Compound & Symmetry & System & Method & N-site substitutional solution enthalpy of S [eV] & Heat of solution of sulfur on the nitrogen sublattice at the solubility limit [eV] & S_N defect relaxation volume ΔV_rel [Å³] \\
\hline
theta-TaN & P-6m2 & dilute S solute & r2SCAN meta-GGA & 0.62 & 2.37 & 9.1 \\
MgTi5N6 & C2/m & dilute S solute & r2SCAN meta-GGA & 0.29 & 3.64 & 11.6 \\
orthorhombic Hf2ScN2 & Immm & dilute solid solution of sulfur & r2SCAN meta-GGA & -2.16 & 1.51 & 11.1 \\
TiMoN2 & Pmmn & dilute S solute & r2SCAN meta-GGA & 2.21 & 3.67 & 10.2 \\
orthorhombic TaYN2 & Pnma & dilute solid solution of sulfur & r2SCAN meta-GGA & -0.74 & 2.31 & 10.6 \\